| crystal | symmetry | case | theory | result |
|---|---|---|---|---|
| Ge2SSe | Pmn21 | - | vdW-DF | hole mass (harmonic mean over directions) 0.527 m_e |
| Sc₃GaO₆ | R3 | (112̄0) plane strained biaxially by -3% | PBEsol | electron effective mass 1.80 m_e |